Calculated properties

ordered Sn0.5Ge0.25Si0.25 (space group I-42d) | r²SCAN | first moment of the normalized tin partial phonon density of states: 129 cm⁻¹ | first moment of the normalized germanium partial phonon density of states: 177 cm⁻¹ | first moment of the normalized silicon partial phonon density of states: 303 cm⁻¹
Ba2NdO6Ru (space group C2/m) | r²SCAN | first moment of the normalized barium partial phonon density of states: 89 cm⁻¹ | first moment of the normalized neodymium partial phonon density of states: 155 cm⁻¹ | first moment of the normalized ruthenium partial phonon density of states: 266 cm⁻¹ | first moment of the normalized oxygen partial phonon density of states: 364 cm⁻¹
Cl3CrRb (space group P-1) | r2SCAN+U+rVV10 | first moment of the normalized rubidium partial phonon density of states: 60 cm⁻¹ | first moment of the normalized chromium partial phonon density of states: 183 cm⁻¹ | first moment of the normalized chlorine partial phonon density of states: 161 cm⁻¹
Be12Cr (space group I4/mmm) | r²SCAN | first moment of the normalized chromium partial phonon density of states: 220 cm⁻¹ | first moment of the normalized beryllium partial phonon density of states: 524 cm⁻¹
CsCOF3 (space group P21/c) | r²SCAN | first moment of the normalized cesium partial phonon density of states: 57 cm⁻¹ | first moment of the normalized carbon partial phonon density of states: 908 cm⁻¹ | first moment of the normalized oxygen partial phonon density of states: 524 cm⁻¹ | first moment of the normalized fluorine partial phonon density of states: 321 cm⁻¹
O7Pt2Sc2 (space group Fd-3m) | r²SCAN | first moment of the normalized platinum partial phonon density of states: 212 cm⁻¹ | first moment of the normalized scandium partial phonon density of states: 229 cm⁻¹ | first moment of the normalized oxygen partial phonon density of states: 502 cm⁻¹
PdSO3 (palladium(II) sulfite) (space group P2_1/m) | r2SCAN+rVV10 | first moment of the normalized palladium partial phonon density of states: 182 cm⁻¹ | first moment of the normalized sulfur partial phonon density of states: 591 cm⁻¹ | first moment of the normalized oxygen partial phonon density of states: 495 cm⁻¹
BiO4Sc (space group Cmmm) | r²SCAN | first moment of the normalized bismuth partial phonon density of states: 155 cm⁻¹ | first moment of the normalized scandium partial phonon density of states: 267 cm⁻¹ | first moment of the normalized oxygen partial phonon density of states: 412 cm⁻¹
ScNbO4 (scandium orthoniobate) (space group I4_1/a) | r²SCAN | first moment of the normalized scandium partial phonon density of states: 243 cm⁻¹ | first moment of the normalized niobium partial phonon density of states: 252 cm⁻¹ | first moment of the normalized oxygen partial phonon density of states: 444 cm⁻¹
CaAl2C2 (space group P-3m1) | r²SCAN | first moment of the normalized calcium partial phonon density of states: 220 cm⁻¹ | first moment of the normalized aluminum partial phonon density of states: 377 cm⁻¹ | first moment of the normalized carbon partial phonon density of states: 539 cm⁻¹
GdLa15O24 (space group C2) | r²SCAN | first moment of the normalized lanthanum partial phonon density of states: 141 cm⁻¹ | first moment of the normalized gadolinium partial phonon density of states: 135 cm⁻¹ | first moment of the normalized oxygen partial phonon density of states: 332 cm⁻¹
AsPSnZn (space group I2_12_12_1) | r²SCAN | first moment of the normalized zinc partial phonon density of states: 147 cm⁻¹ | first moment of the normalized tin partial phonon density of states: 137 cm⁻¹ | first moment of the normalized arsenic partial phonon density of states: 177 cm⁻¹ | first moment of the normalized phosphorus partial phonon density of states: 289 cm⁻¹